DFT results

Crystal; Symmetry; Functional; Volumetric mass density [g/cm3]; ΔE vs. competing phases [meV atom⁻¹]; Cohesive energy of the solid [eV/atom]; Electronic density of states at the Fermi level N(E_F) [per eV per atom]
Ti2FeRu4RhB2; P2/m; DFT-r2SCAN; 9.13; -13; 6.29; 0.38